Calculated properties

According to DFT (PBEsol), ordered Si<sub>0.5</sub>Ge<sub>0.5</sub>O<sub>2</sub> in P6<sub>3</sub> (remark: doubtful: the cell and its end members may not have kept one structure) has an enthalpy of mixing ΔH<sub>mix</sub> from the P6322 end members SiO<sub>2</sub> and GeO<sub>2</sub> of 13.28 meV atom⁻¹.
At the DFT (PBE) level, ordered Si<sub>0.75</sub>Ge<sub>0.25</sub>O<sub>2</sub> in P3 (remark: doubtful: the cell and its end members may not have kept one structure) shows an enthalpy of mixing ΔH<sub>mix</sub> from the P6322 end members SiO<sub>2</sub> and GeO<sub>2</sub> of 6.776 meV atom⁻¹.
According to r2SCANh, ordered Si<sub>0.25</sub>Ge<sub>0.75</sub>O<sub>2</sub> in P3 (remark: doubtful: it includes the strain energy of another functional's geometry) has an enthalpy of mixing ΔH<sub>mix</sub> from the P6322 end members SiO<sub>2</sub> and GeO<sub>2</sub> of 5.407 meV atom⁻¹.